Calculated properties

r2SCAN with HSE06 band edges gives Si(111) contacted by Sc3Si5, with Te segregation (remark: this method failed its lab check) an electron barrier of 0.20 eV and a hole barrier of 0.92 eV.
r2SCAN+rVV10 predicts that P63/mmc Ru(10-10) on Fm-3m PbS(100) has a shortest distance across of 2.32 Å and an interface dipole of 0.60 eV.